According to PET-OMat-S (machine-learned potential), the V-Ru-Co-In compound VRuCoIn (P4mm, tetragonal) has a formation energy per atom of -0.11 eV per atom.
According to r2SCAN, the Mo-Ni-Pt compound Mo2NiPt (Pmm2, orthorhombic) has a mean atomic volume of 14.1 Å3/atom.
According to rMS-RPBEl, the Ti-In compound Ti5In3 (Cmmm, orthorhombic) (on the lattice of Ti5Mg3) has an electronic DOS in a window of about ±0.2 eV centered on the Fermi energy of 1.125 states/eV per atom.
According to PET-OMat-S (machine-learned potential), Li5PTe (P4/mmm, tetragonal) has a bulk elastic modulus of 34 GPa.
According to PBEsol, In5GaP3Sb3 (P3m1) has a mean atomic volume of 28.9 Å3/atom.
According to HSE06, the Ag-Hg-Al compound Ag4Hg5Al (P4/mmm, tetragonal) has an electronic DOS in a window of about ±0.2 eV centered on the Fermi energy of 0.239 states/eV per atom.
At the HSE06 level, Ga3PBi2 (P4/mmm) shows an electronic DOS in a window of about ±0.2 eV centered on the Fermi energy of 0.401 states/eV per atom, an elastic stiffness constant C11 of 111.7 GPa, an elastic stiffness constant C12 of 31.90 GPa, an elastic stiffness constant C13 of 37.69 GPa, an elastic stiffness constant C33 of 63.48 GPa and an elastic stiffness constant C44 of -0.19 GPa.
At the MACE-MPA-0 (machine-learned potential) level, Hg2Mg2SeTe3 (P3m1, trigonal) shows a mean atomic volume of 34.4 Å3/atom.